Simulation summary

r²SCAN+rVV10 predicts that the (111) surface of HfBe (space group Pm-3m) has a γ_surf of 2.77 J m⁻².

DFT-PBE gives the (0001) facet of osmium (space group P6₃/mmc, hexagonal) a γ_surf of 3.00 J m⁻².

DFT-r2SCAN predicts that the (301) facet of Pd₈P (space group I4/mmm, tetragonal) (remark: perhaps lowered by a distortion) has a γ_surf of 1.12 J m⁻².

r²SCAN+rVV10 gives the (111) facet of YPdTe (space group F-43m, cubic) a γ_surf of 0.54 J m⁻².

DFT-r2SCAN predicts that the (10-10) facet of ThSi₂N₂ (space group P-3m1, trigonal) has a γ_surf of 1.29 J m⁻².

r²SCAN+rVV10 predicts that the (100) surface of B20 RuGe (space group P213) has a γ_surf of 2.09 J m⁻².

DFT-r2SCAN gives the (100) facet of B19 WIr (space group Pmma, orthorhombic) a γ_surf of 2.84 J m⁻².

r²SCAN+rVV10 predicts that the (0001) facet of KLaPt₄ (space group R-3m, rhombohedral) (another cut) has a γ_surf of 1.00 J m⁻².

r²SCAN+rVV10 predicts that the (110) facet of KCuO (space group I4/mmm, tetragonal) has a γ_surf of 0.37 J m⁻².

DFT-PBE predicts that the (10-12) facet of LaNiAs (space group P-6m2, hexagonal) (no spin) has a γ_surf of 1.16 J m⁻².

DFT-r2SCAN predicts that the (210) surface of SrPd3 (space group Pm-3m) has a γ_surf of 0.79 J m⁻².

r²SCAN+rVV10 gives the (10-12) surface of NaBaHTe (space group P-6m2) a γ_surf of 0.56 J m⁻².